r²SCAN+rVV10 run on a-HfO2 with a surface OH coverage of 6.7 per nm², reaction butanal → butanal* (bound by its C and its O), 1.19 nm² of surface per supercell (remark: one patch of a glass that a learned potential made) finished: length of the C-O bond created by the reaction, measured in the product = 1.54 angstrom, length of the O-Hf bond created by the reaction, measured in the product = 2.08 angstrom
TASK run on O vacancy in the vicinity of the a-InGaZnO4/a-SiO2 interface, 0.1 Å deep in the a-SiO2 layer measured from interface 2, bonded to 2 In and 1 Si (remark: one site in one model; a metastable level in HSE06; a nearby site is lower; a lower state of another sort isn't counted; the same calculation in HSE06 missed its lab check) finished: Fermi level above the amorphous InGaZnO4 VBM at which charge states +2 and +1 have equal formation energy = 1.83 eV
r²SCAN run on O segregated to the (21-31) twin boundary of hcp Ru, one solute per 0.93 nm² of boundary area (remark: this method missed its lab check) finished: solute trapping energy at the most stable trap site relative to an interstitial site in bulk Ru, negative if trapped = -2.07 eV
B2GP-PLYP-D3(BJ)//ωB97X-D3(BJ) run on the gas-phase dissociative ionization e⁻ + Ru(CO)4(thf) → Ru(CO)4⁺ + THF + 2 e⁻, thf: tetrahydrofuran (remark: not checked against measurements) finished: minimum energy thermochemically required for the reaction at 0 K = 8.50 eV